Q: What does HSE06 give for a vacancy of O in alpha-Al2O3 (space group R-3c) (charge -1, spin 1/2, about C1 symmetry, nucleus: O with 4 Al at 1.84 to 1.95 Å, 3.15 Å from the atom with the most spin) (remark: this charge is never the stable one)?
A: The net p spin on the atom (in its PAW sphere) is 0.009 electrons.

Q: What does HSE06 give for a complex of C on the N site and B on the Si site in beta-N₄Si₃ (charge -1, spin 1/2, on the N site with 3 Si at a mean 1.73 Å, about Cs symmetry, nucleus: N with 3 Si at 1.72 to 1.74 Å, 2.92 Å from the atom with the most spin, mean of 2 alike)?
A: The net p spin on the atom (in its PAW sphere) is 0.007 electrons.

Task: estimate the HSE06 result for Al on Hf's site next to N on O's site in monoclinic HfO2 (space group P21/c) (charge +1, spin 1/2, on the O site with 3 Hf at a mean 2.08 Å, about C1 symmetry, nucleus: O with 3 Hf at 2.06 to 2.11 Å, 2.62 Å from the atom with the most spin) (remark: this charge is never the stable one).
Answer: net p spin on the atom (in its PAW sphere) 0.012 electrons

Task: estimate the HSE06 result for N on the O site in alpha-quartz O₂Si (charge +1, spin 1, about C1 symmetry, nucleus: O with 2 Si at 1.59 to 1.64 Å, 2.6 Å from the atom with the most spin) (remark: HSE06, which gave the structure, may spread the hole too far).
Answer: net p spin on the atom (in its PAW sphere) 0.057 electrons

Q: What does HSE06 give for Mg on Hf's site in HfZrO4 (space group Pc) (polar orthorhombic phase, Hf and Zr in alternate (001) planes, charge -1, spin 1/2, about C1 symmetry, nucleus: O with 1 Hf at 1.99 Å, 1 Zr at 2.08 Å and 1 Mg at 2.16 Å, 2.67 Å from the atom with the most spin)?
A: The net p spin on the atom (in its PAW sphere) is 0.031 electrons.

Task: estimate the HSE06 result for a complex of Si on the In site and N on the O site in c-In₂O₃ (charge +1, spin 1/2, on the In site with 6 O at a mean 2.19 Å, about C1 symmetry, nucleus: O with 1 Si at 1.68 Å and 2 In at 2.44 to 2.45 Å, 2.86 Å from the atom with the most spin) (remark: this charge is never the stable one).
Answer: net p spin on the atom (in its PAW sphere) 0.020 electrons

Q: What does HSE06 give for N on the O site in cubic O₃Y₂ (charge +2, spin 1/2, about C1 symmetry, nucleus: O with 1 N at 1.38 Å and 3 Y at 2.27 to 2.57 Å, 1.38 Å from the atom with the most spin)?
A: The net p spin on the atom (in its PAW sphere) is 0.190 electrons.

Q: What does HSE06 give for a complex of a Si-site vacancy and O on the N site in sinoite (N₂OSi₂) (charge -2, spin 1/2, about C1 symmetry, nucleus: N with 2 Si at 1.63 to 1.64 Å, 2.93 Å from the atom with the most spin)?
A: The net p spin on the atom (in its PAW sphere) is 0.039 electrons.

Q: What does HSE06 give for N on the O site in zircon-type HfO₄Si (charge +2, spin 1/2, about C1 symmetry, nucleus: O with 1 Si at 1.60 Å and 2 Hf at 2.14 to 2.31 Å, 2.8 Å from the atom with the most spin) (remark: a lower, rearranged state exists)?
A: The net p spin on the atom (in its PAW sphere) is 0.022 electrons.

Q: What does HSE06 give for a complex of interstitial H and a Sn-site vacancy in rutile O₂Sn (charge -2, spin 1/2, about C1 symmetry, nucleus: O with 2 Sn at 2.07 to 2.10 Å, with the most spin)?
A: The net p spin on the atom (in its PAW sphere) is 0.724 electrons.

Task: estimate the HSE06 result for a Mg-site vacancy in rocksalt MgO (charge +1, spin 3/2, about C2v symmetry, nucleus: O with 5 Mg at 2.12 to 2.23 Å, with the most spin, mean of 2 alike) (remark: HSE06, which gave the structure, may spread the hole too far).
Answer: net p spin on the atom (in its PAW sphere) 0.621 electrons

Q: What does HSE06 give for a complex of interstitial H and a N-site vacancy in wurtzite AlN (space group P6₃mc) (charge -1, spin 1/2, about C1 symmetry, nucleus: N with 4 Al at 1.87 to 1.90 Å, 1.9 Å from the atom with the most spin)?
A: The net p spin on the atom (in its PAW sphere) is 0.031 electrons.

Q: What does HSE06 give for a complex of a Zn-site vacancy and N on the O site in wurtzite OZn (space group P6₃mc) (charge +1, spin 1, about C1 symmetry, nucleus: O with 4 Zn at 1.93 to 2.00 Å, 3.18 Å from the atom with the most spin)?
A: The net p spin on the atom (in its PAW sphere) is 0.012 electrons.

Task: estimate the HSE06 result for Fe on the Zr site in m-O₂Zr (charge -1, spin 5/2, about C1 symmetry, nucleus: O with 1 Fe at 1.97 Å and 2 Zr at 2.07 to 2.14 Å, 1.97 Å from the atom with the most spin).
Answer: net p spin on the atom (in its PAW sphere) 0.113 electrons

Task: estimate the HSE06 result for Ge on N's site in wurtzite GaN (space group P63mc) (charge +2, spin 3/2, about C3v symmetry, nucleus: N with 4 Ga at 1.90 to 1.97 Å, 3.25 Å from the atom with the most spin, mean of 6 alike).
Answer: net p spin on the atom (in its PAW sphere) 0.057 electrons

Task: estimate the HSE06 result for interstitial N in InGaZnO4 (space group P2/m) (Ga and Zn ordered in rows, charge +2, spin 1/2, about Cs symmetry, nucleus: O with 1 N at 1.33 Å, 1 Ga at 2.09 Å and 2 In at 2.37 to 2.39 Å, 1.33 Å from the atom with the most spin).
Answer: net p spin on the atom (in its PAW sphere) 0.126 electrons

Task: estimate the HSE06 result for Al on the Ti site in anatase O₂Ti (charge 0, spin 1/2, about Cs symmetry, nucleus: O with 2 Ti at 1.88 to 2.00 Å and 1 Al at 1.89 Å, 2.65 Å from the atom with the most spin, mean of 2 alike) (remark: a lower, rearranged state exists).
Answer: net p spin on the atom (in its PAW sphere) 0.030 electrons

Q: What does HSE06 give for a Ga-site vacancy in β-Ga₂O₃ (charge +2, spin 3/2, on the Ga site with 4 O at a mean 1.84 Å, about C1 symmetry, nucleus: O with 1 O at 1.31 Å and 2 Ga at 2.01 to 2.22 Å, 5.48 Å from the atom with the most spin) (remark: a lower, rearranged state exists; the state is in doubt; the ground state is unsure)?
A: The net p spin on the atom (in its PAW sphere) is 0.284 electrons.

Task: estimate the HSE06 result for a complex of an O-site vacancy and N on the O site in argutite (GeO₂) (charge +2, spin 1/2, about C2v symmetry, nucleus: N with 3 Ge at 1.86 to 2.11 Å, part of the defect and with the most spin).
Answer: net p spin on the atom (in its PAW sphere) 0.599 electrons